Simulation summary

Sr3CdO4 [Pm-3m] by r²SCAN+rVV10 → ΔH_f -2.57 eV/atom
AlGa3P4 [I-42m] by r²SCAN+rVV10 (remark: without LO-TO splitting) → ω_max(Γ) 449 cm-1
HfTi4N [C2/c], (11-3) surface by DFT-PBEsol → vacuum work function 3.50 eV
AlB2 [P6/mmm] by r²SCAN+rVV10 → compression modulus 195 GPa; vs measured: bulk modulus = 170 GPa